Calculated properties

MnIr3 (I4/mmm, No. 139), ↑↑↓ by DFT-HSE06 (remark: doubtful) => energy relative to the parallel start -104.6 meV per Mn atom
MnRu2As (P4/mmm), spins up-up-down by DFT-r2SCAN (remark: doubtful) => energy relative to the parallel start 80.28 meV per Mn atom
Mn3Cu3Se8 (R-3m, No. 166), ↑↑↓ by DFT-r2SCAN (remark: doubtful) => energy relative to the parallel start 54.76 meV per Mn atom
MnSb4Se7 (C2/m, No. 12), ↑↑↓ by sX-LDA (remark: doubtful) => energy relative to the parallel start 1.332 meV per Mn atom
MnCu4In (F-43m), spins up-up-down-down by DFT-PBEsol (remark: doubtful) => energy relative to the parallel start 58.44 meV per Mn atom
TaMnIr2 (P4/mmm, No. 123), ↑↑↓ by DFT-PBEsol (remark: doubtful) => energy relative to the parallel start 32.12 meV per Mn atom
MnPtCuAl (F-43m, No. 216), ++−− spin pattern by vdW-DF2 (remark: doubtful) => energy relative to the parallel start 67.29 meV per Mn atom
MnNiGe (P63/mmc, No. 194), AFM ↑↓↑↓ by DFT-r2SCAN (remark: doubtful) => energy relative to the parallel start 100.4 meV per Mn atom
MnPdSb4 (P2/m), spins 90° spiral by DFT-HSE06 (remark: doubtful: it includes the strain energy of another functional's geometry) => energy relative to the parallel start 3.260 meV per Mn atom
TiMn2 (Fd-3m), spins up-up-down-down by WC (remark: doubtful: it includes the strain energy of another functional's geometry) => energy relative to the parallel start 4.019 meV per Mn atom
YbMnSb2 (P4/nmm), spins up-down-up-down by DFT-r2SCAN (remark: doubtful) => energy relative to the parallel start 146.9 meV per Mn atom
Mn3Pt (Pm-3n, No. 223), 120° spin configuration by BLYP (remark: doubtful: it includes the strain energy of another functional's geometry) => energy relative to the parallel start -107.0 meV per Mn atom
MnV2S2Se2 (C2/m, No. 12), ↑↑↓ by DFT (LDA) (remark: doubtful) => energy relative to the parallel start 56.26 meV per Mn atom
MnIr3Al2 (P-3m1), spins up-up-down-down by N12 (remark: doubtful) => energy relative to the parallel start 68.32 meV per Mn atom
MnReIr8 (P4/m, No. 83), 120° spin spiral by DFT-PBEsol (remark: doubtful) => energy relative to the parallel start 19.86 meV per Mn atom
PbMnWO6 (P312, No. 149), ++−− spin pattern by DFT-HSE06 (remark: doubtful: the k-mesh, or the interpolation on it, may be too coarse) => energy relative to the parallel start 0.600 meV per Mn atom